{"compound": "RbAsCl3F", "space_group": "P1", "method": "WC", "remark": "doubtful: it includes the strain energy of another functional's geometry", "energy of mixing from RbAsF4 and RbAsCl4 in the C2 structure [meV/atom]": 0.820}